{"formula": "WRh5 intermetallic", "sg": "P-62m", "case": "(10-10) facet, 4.1 Å thin film", "xc": "DFT-r2SCAN", "work function Φ [eV]": 4.3}